HSE06 gives wurtzite ZnO with Li on 25% of the cation sites and Sc on 25% of the cation sites (stress-free, one quasi-random Zn24Li12Sc12O48 cell, single domain) (remark: not checked against measurements) a piezoelectric constant e33 of 2.61 C/m², a piezoelectric constant e31 of -0.42 C/m², a piezoelectric constant e15 of -0.23 C/m² and a piezoelectric constant e31,f of a clamped film of -2.74 C/m². PBEsol predicts that HfO2 in the orthorhombic Pbcn structure with 6.25% Al on the cation sublattice and 1.56% charge-compensating vacancies on the O sublattice (epitaxially strained to the (001) plane of the polar phase at -1% biaxial strain, in its own lowest-energy orientation, single Hf30Al2O63 SQS) (remark: not checked against measurements) has an energy relative to the polar Pca21 film of 44.9 meV per formula unit. scalar-relativistic ωB97M-V predicts that an isolated neutral Ba–Os atom pair (lowest state identified, spin-unrestricted SCF) (remark: unlike r2SCAN's) has a net number of unpaired spins (0.8 Å apart) of 2. r2SCAN + harmonic transition-state theory gives host-network oxygen near the interface of a-InGaZn4O7 covered by a-Al2O3 (3.0 Å into the amorphous Al2O3 from interface 2, total charge +1, reaction: O-H → H on another O, sought towards the channel's middle) (remark: one path at one site in one model; only H's modes are counted; no tunnelling; not checked against measurements) a kinetic isotope effect on the reverse rate, hydrogen over deuterium (at 125 °C) of 3.7 and a kinetic isotope effect on the reverse rate, hydrogen over deuterium (at 400 °C) of 2.4. r2SCAN-D4//ωB97X-D3(BJ) gives the TeO + O⁺ + 2e⁻ channel in the electron ionization of gas-phase TeO2 (remark: not checked against measurements) a thermochemical threshold energy at 0 K of 17.45 eV. r2SCAN+rVV10 gives free-standing 2H-MoS2 monolayer with an Si interstitial inside the layer a most stable charge with Fermi level in mid gap of 0.00 e. ωB97M-V//ωB97X-D3(BJ) gives ligand exchange between HfCl4 and SiH3N(CH3)2 to give Hf(N(CH3)2)Cl3 and SiH3Cl in the gas phase a Eckart tunneling factor at the highest transition state (100 °C) of 1, a Eckart tunneling factor at the highest transition state (200 °C) of 1, a Eckart tunneling factor at the highest transition state (300 °C) of 1 and a Eckart tunneling factor at the highest transition state (400 °C) of 1. RPBE predicts that a surface Ti vacancy on Si/Ti-terminated TiSi(101) (FeB structure) (bulk-truncated surface, most stable termination) (remark: not checked against measurements) has an effective formation energy (against the bulk, stoichiometric crystal at 300 °C) of 0.87 eV. CCSD(T)//ωB97X-D3(BJ) gives gas-phase S⁺ formation via e⁻ + CuS → Cu + S⁺ + 2e⁻ (remark: not checked against measurements) a thermochemical threshold energy at 0 K of 13.12 eV. r2SCAN on HSE06 geometries predicts that a complex of interstitial oxygen and interstitial hydrogen in bixbyite indium(III) oxide (No. 206) (q = 0, S = 1/2, approximately C1 symmetry) (remark: this charge is never the stable one) has a net spin on all the H atoms of 0.00 electrons, a net spin on all the In atoms of -0.02 electrons and a net spin on all the O atoms of 1.02 electrons. PBE0-D3(BJ)//ωB97X-D3(BJ) gives the gas-phase dissociative electron attachment e⁻ + NiCl2(AsH3) → NiCl2⁻ + AsH3 (remark: not checked against measurements) a thermochemical threshold energy at 0 K of -2.14 eV. rev-vdW-DF2//r2SCAN+rVV10 predicts that adsorbed CF3COOH on a fluorinated monoclinic HfO2 (-111) surface carrying 18.3 F atoms per nm² (molecularly adsorbed at 0.76 per nm²) (remark: not checked against measurements; the surface is metastable, as it has a lower form; a bond of the surface opens) has an adsorption energy (negative if bound) of -0.97 eV.